Calculated properties

Crystal, Space group, Case, Theory, Remark, Result
tetragonal Pt9NiSi5 (platinum nickel silicide), I-4m2, "neutral V(Pt) (site 1 of 5), 30 atoms/cell", DFT-HSE06, -, D(E) averaged from about 0.4 eV below to about 0.4 eV above E_F 0.259 states/eV per atom
ZrIr7, Fm-3m, "neutral H interstitial, 32-atom cell", optB88-vdW, -, D(E) averaged from about 0.4 eV below to about 0.4 eV above E_F 0.729 states/eV per atom
cubic Ag, Fm-3m, "Lu(Ag), sublattice concentration 1/27", OFR2, -, D(E) averaged from about 0.4 eV below to about 0.4 eV above E_F 0.314 states/eV per atom
CoNi3Si8, Fmmm, "neutral Si-on-Ni antisite (site 1 of 2), 24-atom cell", DFT (LDA), -, D(E) averaged from about 0.4 eV below to about 0.4 eV above E_F 0.284 states/eV per atom
tetragonal DyNi2P2 (dysprosium nickel phosphide), I4/mmm, -, v2-sregTM, -, D(E) averaged from about 0.4 eV below to about 0.4 eV above E_F 1.099 states/eV per atom; spin polarization near E_F -62.53 %; maximum site-projected spin moment 4.574 Bohr magnetons
trigonal intermetallic ZrTi3V8, P3m1, "Hf(Ti) (next to 1 Ti, 12 V and 3 Zr), sublattice concentration 1/9", DFT-PBEsol, -, D(E) averaged from about 0.4 eV below to about 0.4 eV above E_F 1.642 states/eV per atom
HfTi2Al4, I4/mmm, "Pb substituting for Al, 1 in 16", DFT (LDA), -, D(E) averaged from about 0.4 eV below to about 0.4 eV above E_F 0.722 states/eV per atom
L12 Fe3Ga, -, "Be(Fe), x_Be = 16.7%", DFT-r2SCAN, -, D(E) averaged from about 0.4 eV below to about 0.4 eV above E_F 0.463 states/eV per atom; spin polarization near E_F -23.59 %; total spin moment per cell 11.65 Bohr magnetons; maximum site-projected spin moment 2.478 Bohr magnetons
Hf3Ta4NbC8, Cm, "neutral Hf vacancy (site 3 of 3), 48-atom cell", HISS, -, D(E) averaged from about 0.4 eV below to about 0.4 eV above E_F 0.188 states/eV per atom
monoclinic intermetallic Pt2Cu3, C2/m, -, DFT-r2SCAN, -, D(E) averaged from about 0.4 eV below to about 0.4 eV above E_F 0.563 states/eV per atom
rhombohedral Ag3GaBi3S8 (silver gallium bismuth sulfide), R-3m, -, DFT (LDA), -, D(E) averaged from about 0.4 eV below to about 0.4 eV above E_F 0.291 states/eV per atom
Fe4Co5Ni7, P2/m, "neutral Fe-on-Ni antisite (site 4 of 4), 32-atom cell", DFT-HSE06, -, D(E) averaged from about 0.4 eV below to about 0.4 eV above E_F 0.264 states/eV per atom; spin polarization near E_F -22.98 %; total spin moment per cell 56.4 Bohr magnetons; maximum site-projected spin moment 3.332 Bohr magnetons
Ca2Mg3La, P4/mmm, -, DFT-PBEsol, -, D(E) averaged from about 0.4 eV below to about 0.4 eV above E_F 0.960 states/eV per atom
tetragonal intermetallic Y2ScGa2, P4/mbm, -, DFT-HSE06, -, D(E) averaged from about 0.4 eV below to about 0.4 eV above E_F 0.644 states/eV per atom
tetragonal intermetallic NiGa4Al, I4/mcm, "In(Ga), sublattice concentration 1/16", DFT (LDA), doubtful, D(E) averaged from about 0.4 eV below to about 0.4 eV above E_F 0.233 states/eV per atom
tetragonal SrNiSn2Ge (strontium nickel tin germanide), I4mm, "neutral V(Sr), 25 atoms/cell", HSE03, -, D(E) averaged from about 0.4 eV below to about 0.4 eV above E_F 0.344 states/eV per atom
tetragonal intermetallic Nb3Mo9Al4, P-4m2, -, DFT-PBEsol, -, D(E) averaged from about 0.4 eV below to about 0.4 eV above E_F 0.556 states/eV per atom
Hf2Fe3Sn, P63/mmc, -, DFT-r2SCAN, -, D(E) averaged from about 0.4 eV below to about 0.4 eV above E_F 0.516 states/eV per atom; spin polarization near E_F 0.43 %; maximum site-projected spin moment 2.119 Bohr magnetons
trigonal CrHfCN, P3m1, "neutral V(Hf) (next to 3 C and 3 N), 48 atoms/cell", DFT-PBEsol, -, D(E) averaged from about 0.4 eV below to about 0.4 eV above E_F 0.528 states/eV per atom; spin polarization near E_F 54.04 %; total spin moment per cell 24.56 Bohr magnetons; maximum site-projected spin moment 2.074 Bohr magnetons
tetragonal intermetallic Pd9Al2Bi, P4/mmm, "Ag(Pd) (site 1 of 4), sublattice concentration 1/36", DFT-PBEsol, -, D(E) averaged from about 0.4 eV below to about 0.4 eV above E_F 0.549 states/eV per atom
orthorhombic NaPd3Si2 (sodium palladium silicide), Imm2, "neutral V(Na) (site 1 of 2), 36 atoms/cell", DFT-HSE06, -, D(E) averaged from about 0.4 eV below to about 0.4 eV above E_F 0.181 states/eV per atom
tetragonal ZrRh5Si (zirconium rhodium silicide), P4/mmm, -, LAK, -, D(E) averaged from about 0.4 eV below to about 0.4 eV above E_F 0.747 states/eV per atom
rhombohedral CoTeS2, R-3m, "neutral V(Co), 28 atoms/cell", DFT-r2SCAN, -, D(E) averaged from about 0.4 eV below to about 0.4 eV above E_F 0.380 states/eV per atom
monoclinic La6NO5, C2/m, "neutral V(O) (site 1 of 3), 36 atoms/cell", DFT-r2SCAN, -, D(E) averaged from about 0.4 eV below to about 0.4 eV above E_F 0.468 states/eV per atom